DFT results

F-43m AlSb containing 2.7×10²⁰ cm⁻³ of Sn_Al defects (1.56% of Al sites), regular array of uncharged dopant atoms, r2SCAN+rVV10-optimized cell of the undoped host, spin-orbit effects omitted by TASK on r²SCAN geometries (remark: not checked against measurements) -> Sn character at the bottom of the conduction band 2.8 %, CBM spin splitting (minority − majority) 0.019 eV